WC predicts that ZnAgSr [P-62m] has a calculated electronic band gap of 0.00 eV. PET-OMAD-S (machine-learned potential) predicts that Al3Cu2Sr [P6/mmm] has a volume per atom of 17.6 Å³/atom. HSE06 predicts that the point defect Pb_Hg in stannite HgCu2GeS4 (1 in 4) has a calculated widest gap in the density of states around EF of 0.675 eV and a calculated E_gap (HOMO-LUMO) of 0.675 eV. In the lab, undoped HgCu2GeS4 (high-temperature orthorhombic, Pmn21) shows a band gap of 1.6 eV. optPBE-vdW gives the point defect Y_Ba in cubic NbBaO3 (1 in 8) (remark: doubtful: it includes the strain energy of another functional's geometry) a substitution energy of 1.68 eV. rev-vdW-DF2 predicts that a (10-10) slab of AlZn3Sc2 [P63/mmc] (4.5 Å film) (remark: doubtful: it includes the strain energy of another functional's geometry) has a surface energy per unit area of 1.46 J m-2. mBEEF gives a (11-20) slab of Ca2SrN2 [P-3m1] (11.8 Å film) (remark: doubtful: it includes the strain energy of another functional's geometry) a surface energy per unit area of 1.04 J m-2. GGA-PBEsol gives the (100) surface of ErAgTe2 [P-421m] (3.5 Å film) a WF of 5.04 eV. LDA gives the point defect Ge_O (4-fold site) in Sr3SiO5 [P4/ncc] (1 in 20) a calculated widest gap in the density of states around EF of 1.438 eV and a calculated E_gap (HOMO-LUMO) of 1.438 eV. BEEF-vdW predicts that a (001) slab of SnAu8 [I4/mmm] (8.2 Å film) (remark: doubtful: it includes the strain energy of another functional's geometry) has a surface energy per unit area of 0.72 J m-2. HSE06 predicts that Al5GaAs3Sb3 [Pmm2] has a calculated widest gap in the density of states around EF of 1.343 eV and a calculated E_gap (HOMO-LUMO) of 1.343 eV. HSE06 predicts that a (100) thin film of MoW2Ta3 (about 8 Å thick (on the ordered crystal's own axes), with Co for the outermost W) has a magnetization M of 0.08 Bohr magnetons per atom. HSE06 gives the point defect Ag_Au in BiAu4Ba [F-43m] (1 in 16) a substitution energy of 0.09 eV.